According to r²SCAN+rVV10, monolayer MoS2, after replacing 0.7 S per nm² by O (1.40 nm² cell) (remark: from a provisional projection) has an average O–Mo ICOHP of added O bonded to 3 Mo of -3.74 eV and an ICOBI-derived mean bond order of O–Mo bonds formed by added O having 3 Mo in the first coordination shell of 0.56.